Calculated properties

formula & symmetry & case & functional & remark & result & experiment \\
\hline
CuFe₃O₆ & P2₁, no. 4 & - & r²SCAN & - & volume 10 Å³/atom & - \\
RuOsIr2 & R-3 & - & r²SCAN, at 300 K with vibrations & - & volume at 300 K with vibrations by r2SCAN 14.06 Å³ per atom & - \\
RbAuSe & Cmcm & - & GGA-PBE & - & formation energy -0.8 eV/atom & - \\
BaCuScSe₃ & P2₁/m, no. 11 & - & an optimally tuned hybrid with spin-orbit coupling & - & calculated band gap 1.6 eV & - \\
Sc₃PS₂Br₂ & Immm, no. 71 & - & r²SCAN+rVV10 & - & formation energy -2.0 eV/atom & - \\
NiPdSi & Pnma, no. 62 & - & r²SCAN & - & bulk modulus 203 GPa & - \\
Lu₇Ru₂Te₂ & Imm2, no. 44 & - & r²SCAN & - & net magnetic moment 0.1 μB/atom & - \\
BaB₂O₄ & Aea2, no. 41 & - & HSE06 & - & calculated band gap 6.5 eV & BaB2O4 (β, R3c): band gap 6.2 eV (single crystal, 298 K, direct) \\
NaIrS₂ & R-3m, no. 166 & - & r²SCANh & - & formation energy -0.9 eV/atom & - \\
β-brass (CuZn) & Pm-3m, no. 221 & - & r²SCAN & - & density 8.61 g/cm³; energy above competing phases 2 meV/atom; cohesive energy 2.79 eV/atom; states at Fermi level 0.23 per eV per atom & density 8.32 g/cm³ (zhanghengite, calculated from X-ray cell) \\
Cs₂BiIO₆ & Fm-3m, no. 225 & - & r²SCAN+rVV10 & - & density 7.31 g/cm³; energy above competing phases 78 meV/atom; cohesive energy 3.41 eV/atom & - \\
LiCd13Ti6Cl38 & P1 & - & r²SCAN+U+rVV10 & - & volume 24 Å³/atom & - \\
V₂Fe₈C & Cmmm, no. 65 & - & r²SCAN & - & net magnetic moment 1.7 μB/atom & - \\
BaIrIn₂ & Cmcm, no. 63 & - & GGA-PBE & - & density 8.70 g/cm³; energy above competing phases -1 meV/atom; cohesive energy 3.84 eV/atom; states at Fermi level 0.51 per eV per atom & - \\
Tm₂CO & Fd-3m, no. 227 & - & r²SCAN & - & density 10.59 g/cm³; states at Fermi level 0.019 per eV per atom & - \\
KCo₂O₄ & P2₁/m, no. 11 & - & r²SCAN+rVV10 & - & volume 12 Å³/atom & - \\
Rb₂Ag₂HfSe₄ & C222, no. 21 & - & r²SCAN+rVV10 & - & net magnetic moment 0.0 μB/atom & - \\
NaCa₂ & R-3m, no. 166 & - & PBE+D3 & - & volume 39 Å³/atom & - \\
ReOs₈Ir & R3m, no. 160 & - & r²SCAN & - & bulk modulus 421 GPa & - \\
SrRu2GaGe & Fdd2 & - & GGA-PBE & - & formation energy -0.3 eV/atom & - \\
HfCuSi & Pnma & - & r²SCAN & - & calculated band gap 0.0 eV & - \\
CsPF6 & R-3 & - & r²SCAN+rVV10 & - & volume 15 Å³/atom & - \\
BaHg₂ & P6/mmm, no. 191 & - & r²SCAN & - & shear modulus 6 GPa; Young's modulus 17 GPa & - \\
YTaO₃(TeO₃) & P2₁, no. 4 & - & GGA-PBE & - & formation energy -2.4 eV/atom & - \\
KNaPtS₂ & Cmc2₁, no. 36 & start: r²SCAN & GW (G0W0 from r²SCAN) & - & calculated band gap 2.9 eV & - \\
TbIn₄Te₅ & R-3m, no. 166 & - & r²SCAN+rVV10 & 4f moments left out & net magnetic moment 0.0 μB/atom & - \\
MnSn(BO3)2 & R-3 & double counting: following, kelvin: 600 & PBEsol+DMFT at 600 K & - & magnetic ions' share of the states at the poorer edge of the gap by DMFT, taken as 0 if there is no gap or a wide band sets it 0.0 %; mean lasting moment of the Mn atoms by DMFT 4.9 μB & - \\
CsHg₂Br₅ & Pmmn, no. 59 & - & r²SCAN+rVV10 & - & calculated least direct gap 2.08 eV & - \\
Na₂W₂O₇ & Cm, no. 8 & - & r²SCAN+U & - & formation energy -2.2 eV/atom & Na2W2O7 (Cmce): formation enthalpy -2485 kJ/mol \\
Hf2Zr3Sb3 & P63/mcm & - & r²SCAN & - & density 9.30 g/cm³; energy above competing phases 4 meV/atom; cohesive energy 5.36 eV/atom; states at Fermi level 0.69 per eV per atom & - \\
delafossite AgTaN₂ & - & - & r²SCAN+rVV10 & - & density 9.87 g/cm³; energy above competing phases 225 meV/atom; cohesive energy 5.93 eV/atom & - \\
HgTlSi₅As₃ & P3m1, no. 156 & - & r²SCAN+rVV10 & - & shear modulus 17 GPa; Young's modulus 43 GPa & - \\